First-principles data

Calculations on a lattice N atom given an initial recoil energy in GaN (P63mc) (wurtzite structure, bonded to 4 Ga, 192-atom cell at 0 K, kicked along [0.11 0.08 -0.19 -1], 10° from pointing at a bonded neighbour, on a line that passes 0.3 Å from the Ga atom 1.9 Å ahead, one trajectory after a recoil of 32.6 eV) with r2SCAN molecular dynamics yield a time of the highest potential energy of 5.5 fs, a distance of the struck atom from its site (at the highest potential energy) of 0.93 Å, a closest Ga-Ga approach in the cell of 2.10 Å, a closest Ga-N approach in the cell of 1.11 Å and a closest N-N approach in the cell of 1.26 Å.
Calculations on a lattice P atom given an initial recoil energy in InP (F-43m) (bonded to 4 In, 144-atom cell at 0 K, kicked along [0.17 -1 0.01], 48° from pointing at a bonded neighbour, on a line that passes 1.7 Å from the In atom 4.6 Å ahead, one trajectory after a recoil of 15.7 eV) with r2SCAN molecular dynamics yield a time of the highest potential energy of 139.8 fs, a distance of the struck atom from its site (at the highest potential energy) of 6.02 Å, a closest In-In approach in the cell of 2.67 Å, a closest In-P approach in the cell of 1.96 Å and a closest P-P approach in the cell of 1.84 Å.